crystal  symmetry  system  functional  migration barrier Em for 3D percolation [eV]
MgCu2O3  Pmmn  magnesium vacancy hopping, ion charge: 2, path: the easiest that leads in all three directions  r2SCAN on a learned potential's paths  4.59
FeNb2O6  Pbcn  O migration by the vacancy mechanism, charge: -2, path: the easiest that leads in all three directions  r2SCAN+U on a learned potential's paths  1.53
karrooite (Ti2MgO5)  -  magnesium vacancy hopping, ion charge: 2, path: the easiest that leads in all three directions  r2SCAN on a learned potential's paths  3.94
Cu2SiS3  Cmc21  Cu migration by the vacancy mechanism, charge: 1, path: the easiest that leads in all three directions  r2SCAN on a learned potential's paths  0.72